Calculated properties

With HSE06+D3(BJ), we obtain for a neutral Se vacancy (VSe) (site 1 of 6) in TaSn3S2Se6 (space group P3m1, no. 156) (48-atom cell, chemical potentials of the pure elements) (remark: doubtful: it includes the strain energy of another functional's geometry) a formation energy of 1.85 eV.

Calculations on B substituting for C (site 1 of 2) in Ti8C4N3O (space group R-3m) (1 in 8) with PBEsol yield a density of states within about 0.4 eV of the Fermi level of 0.326 states/eV per atom.

With r²SCAN, we obtain for Zn substituting for Al (site 2 of 2) in La5InAl4 (space group P4/mmm) (1 in 16) a density of states within about 0.4 eV of the Fermi level of 0.519 states/eV per atom.

With r²SCAN, we obtain for NiCu (space group R-3m, no. 166) a lattice constant a of 2.488 Å and a lattice constant c of 24.51 Å.

With r²SCAN, we obtain for Bi substituting for Pt (BiPt) in PtAg3 (space group Pm-3m, no. 221) (1-in-8 replacement) a density of states within about 0.4 eV of the Fermi level of 0.257 states/eV per atom.

Calculations on the CrRh (110) surface (space group P4/mmm, no. 123) (5.5 Å thick film) with BLYP (remark: doubtful: it includes the strain energy of another functional's geometry) yield a surface energy of 1.84 J/m2.

With PBEsol, we obtain for a neutral Pd-on-Cu antisite defect (PdCu) (site 2 of 2) in YPd6Cu6 (space group C2/m, no. 12) (26-atom cell, chemical potentials of the pure elements) a formation energy of 0.18 eV.

Calculations on the RbZnI3 (001) surface (space group C2/m, no. 12) (5.8 Å thick film) with HSEsol (remark: doubtful: it includes the strain energy of another functional's geometry) yield a surface energy of 0.04 J/m2.

With r²SCAN+D3(BJ), we obtain for the AuAsO4 (100) surface (space group I-4, no. 82) (6.0 Å thick film) an ionization potential of 7.95 eV.

With PET-OMat-S (machine-learned potential), we obtain for HfCoGe2 (space group P4/nmm) an elastic constant C44 of 95.01 GPa, a Poisson's ratio (Hill average) of 0.257, a longitudinal speed of sound in a polycrystal of 4.828 km/s, a transverse speed of sound in a polycrystal of 2.762 km/s and an elastic Debye temperature of 363.4 K.

Calculations on Lu substituting for Ba (LuBa) in BaCaNi2Si2 (space group P4mm, no. 99) (1-in-4 replacement) with r²SCAN yield a density of states within about 0.4 eV of the Fermi level of 0.666 states/eV per atom.

With r²SCAN+rVV10, we obtain for Se substituting for Cd (SeCd) in rocksalt CdO (1-in-16 replacement) a density of states within about 0.4 eV of the Fermi level of 0.066 states/eV per atom.